Simulation summary

At the DFT (r2SCAN) level, a Ga atom (bonded to 4 O; 3.58 Å from the defect) at an O vacancy (charge 0; the missing O was bonded to 1 In and 2 Zn; nearest metals Zn at 1.7 Å, Zn at 1.7 Å, In at 2.5 Å, Ga at 3.6 Å and Zn at 3.6 Å) in amorphous InGaZnO₄ cooled from the melt at 270 K/ps (remark: not checked against measurements; a learned potential made the glass; with the core hole its sign may differ) shows an initial-state Ga 1s binding-energy shift (relative to its element's mean in the defect-free film) of 0.14 eV and an initial-state Ga 1s binding-energy shift (relative to the same atom without the defect) of 0.04 eV.